Calculated properties

When the CoPtGeSi(001) surface (space group No. 4) (11.0 Å film) is calculated with PBEsol, the surface energy γ is 1.10 J m⁻².
We ran LDA on the (11-20) surface of GaAlO3 (space group R-3) (7.3 Å film) and found that its valence band maximum below the vacuum level is 7.38 eV.
When the (010) surface of LaYO3 (space group P21/m) (3.7 Å film) is calculated with LDA, the valence band maximum below the vacuum level is 4.88 eV.
When Ga3AlAs2PSb (space group Pm) is calculated with PET-OMAD-S (machine-learned potential), the modulus of rigidity (Hill average) is 34.48 GPa, the E_VRH is 87.46 GPa, the maximum phonon frequency at Γ (simulation cell) is 387.9 1/cm and the mixing enthalpy with respect to R3m Ga3AlAs3Sb and R3m Ga3AlP3Sb is 0.471 meV per atom.
We ran PBEsol on the (11-20) surface of WC-type NbN (space group P-6m2) (7.3 Å film) and found that its avg. NN distance rNN is 2.130 Å, its height difference between the highest and lowest nuclei in the film is 5.682 Å and its closest atom–atom distance is 2.042 Å.
We ran EAM (force field) on FePtNi (space group No. 156) and found that its modulus of rigidity (Hill average) is 47.60 GPa, its E_VRH is 130.6 GPa, its elastic stiffness c11 is 272.6 GPa, its elastic stiffness c12 is 147.2 GPa, its elastic stiffness c13 is 109.1 GPa and its elastic stiffness c33 is 261.3 GPa.
We ran PET-MAD-S 1.6 (machine-learned potential) on Zr2AlP (space group Pmn21) and found that its average volume per atom is 17.9 Å³/atom.
When the BiSb3S2Te4(010) surface (space group No. 8) (4.2 Å film) is calculated with PBE, the calculated minimum vertical band gap is 1.566 eV.
When a neutral H interstitial in α-Ti (space group P63/mmc) (36-atom cell, from the pure elements) is calculated with PET-OMat-S (machine-learned potential), the formation energy E_f is -0.52 eV.
We ran LDA on the fluorite-type scandium dihydride(110) surface (10.0 Å film) (remark: doubtful: it includes the strain energy of another functional's geometry) and found that its surface energy γ is 1.54 J m⁻².
When the RuFe2Ni3(110) surface (space group No. 123) (7.1 Å film) is calculated with PBE, the electronic DOS in a window of about ±0.2 eV centered on the Fermi energy is 1.098 states/eV per atom, the electron spin polarization in an energy window around EF is -21.69 % and the maximum spin magnetic moment on a single atom is 2.918 μB.
When the Cd2Zn3S3Se2(11-20) surface (space group No. 160) (7.9 Å film) is calculated with LAK, the conduction band minimum below the vacuum level is 3.58 eV.
When the monoclinic cobalt diarsenide(010) surface (5.8 Å film) is calculated with PET-OMat-S (machine-learned potential), the surface energy γ is 1.05 J m⁻².
When a neutral Hf vacancy in hafnium carbide (space group No. 139) (under +1% of biaxial strain in the (001) plane, 32-atom cell) is calculated with optB86b-vdW, the electronic DOS in a window of about ±0.4 eV centered on the Fermi energy is 0.250 states/eV per atom.
We ran MS2 on a (10-10)-oriented surface of fully lithiated graphite (LiC6) (3.7 Å film) and found that its work function is 6.33 eV.
When GeTe (R3m) is measured, the electron affinity is 4.2 eV (2e+20 carriers per cm³, from Al-Al2O3-GeTe junction, tunnelling). When the beta-germanium telluride(100) surface (12.0 Å film) is calculated with PBEsol (remark: doubtful: the cells may differ in a second way, such as a distortion that only some of them made, so their differences needn't come from the stated change), the conduction band minimum below the vacuum level is 3.79 eV.
Measurements on Pd (fcc, Fm-3m) find a mean surface energy of 2.1 J/m². We ran PBE on the (110) surface of Pd (space group Fm-3m) (12.5 Å film) and found that its surface energy γ is 1.60 J m⁻².
When the (100) surface of TaWO4 (space group Cmmm) (3.5 Å film) is calculated with PBE, the work function is 5.93 eV.
We ran PBE+D3(BJ) on the hexagonal germanium dioxide(0001) surface (7.7 Å film) and found that its conduction band minimum below the vacuum level is 5.48 eV.
When MnCoFeNi5 (space group P4/mmm) is calculated with MEAM (force field), the elastic stiffness c44 is 95.08 GPa and the maximum phonon frequency at Γ (simulation cell) is 302.9 1/cm.
When W substituting for Ti in rutile TiO2 (space group P42/mnm) (1 in 8) is calculated with TPSS (remark: doubtful), the net spin magnetization integrated over the cell is 0.293 μB and the maximum spin magnetic moment on a single atom is 0.098 μB.
We ran r2SCAN on Al5Sb2PAs2 (space group Cm) and found that its calculated energy gap is 1.27 eV.
We ran WC on the BYNO(110) surface (space group No. 225) (5.9 Å film) (remark: doubtful: it includes the strain energy of another functional's geometry) and found that its surface energy γ is 1.31 J m⁻².
We ran PBE on the ordered Si1.5Ge0.5C(100) surface (space group No. 5) (5.1 Å film) and found that its surface energy γ is 1.05 J m⁻².
When IrAgTe4 (space group P21/c) is calculated with PET-MAD-S 1.6 (machine-learned potential), the modulus of rigidity (Hill average) is 25.34 GPa and the E_VRH is 66.97 GPa.
When the half-Heusler MgCuSn(110) surface (10.9 Å film) is calculated with LDA (remark: doubtful), the electronic DOS in a window of about ±0.2 eV centered on the Fermi energy is 0.321 states/eV per atom.
We ran GFN1-xTB (tight binding) on a neutral Se vacancy in TiSSe (space group No. 164) (24-atom cell) (remark: doubtful: it relaxed to a cell whose proportions differ from the given one's by over 8%) and found that its electronic DOS in a window of about ±0.4 eV centered on the Fermi energy is 0.905 states/eV per atom.
We ran MACE-MPA-0 (machine-learned potential) on the ramsdellite manganese dioxide(100) surface (space group No. 62) (18.1 Å film) (remark: not the ground state) and found that its surface energy γ is 0.86 J m⁻².
When Ga substituting for Si in HfSiN2O (space group No. 4) (1 in 6) is calculated with r2SCAN+D3(BJ), the net spin magnetization integrated over the cell is 1 μB and the maximum spin magnetic moment on a single atom is 0.428 μB.
When H substituting for O (site 3 of 3) in thallium metavanadate (space group No. 57) (1 in 24) is calculated with PBEsol, the substitutional energy is 3.86 eV.
We ran PBE on the LiCuSn2(11-20) surface (space group No. 164) (6.4 Å film) and found that its electronic DOS in a window of about ±0.2 eV centered on the Fermi energy is 0.433 states/eV per atom.
We ran LDA on the orthorhombic platinum monogermanide(010) surface (3.7 Å film) (remark: doubtful: it includes the strain energy of another functional's geometry) and found that its surface energy γ is 1.22 J m⁻².